First-principles data

r2SCAN+rVV10 predicts that the NbSe2(0001)/WS2(0001) interface (remark: this method failed a lab check: work of separation) has a work of separation of 0.32 J/m2.
r2SCAN+rVV10 with HSE06 band edges predicts that the La2Si2O7(001)/CdCN2(01-12) interface has a valence band offset E_v(film) − E_v(substrate) of -1.20 eV and a conduction band offset E_c(film) − E_c(substrate) of 2.15 eV.
r2SCAN+rVV10 gives Al(001)/rock salt-structured MgO(001) an interface distance d_int of 2.71 angstrom.
DFT-r2SCAN gives Al2O3 covered by largely disordered Zr3Ca, with 4.5 interfacial O atoms per nm² (remark: a learned potential made the glass) an electrode work function (WF) after interface cleavage of 3.051 eV.
DFT-r2SCAN predicts that C in place of Si at the interface of C49-TiSi2(010) on Si(001) (0.84×10¹⁴ per cm²) (remark: another sort of site lies lower; an idealized interface; this method failed its lab check) has a change in electron barrier height upon doping of 0.02 eV.
r2SCAN+rVV10 gives the BaSrTi2O6(110) [perovskite (100)]/SiB3(110) interface a work of separation of 2.44 J/m2, a d_min (film–substrate) of 1.44 angstrom and an interfacial dipole energy of -0.49 eV.
r2SCAN+rVV10 with HSE06 band edges gives a Pd7Se2(001)/orthorhombic CaSnO3(010) Schottky contact (remark: this method failed a lab check: a barrier's change between two metals on one substrate) an n-type Schottky barrier height of 1.72 eV and a p-type Schottky barrier height of 2.48 eV.
a dielectric-dependent hybrid + spin-orbit coupling gives PbHf0.5Sn0.5O3/SrTiO3 on KNbO3(001) (remark: this method failed a lab check: barrier for electrons) a conduction band offset E_c(second layer) − E_c(first layer) of -0.121 eV.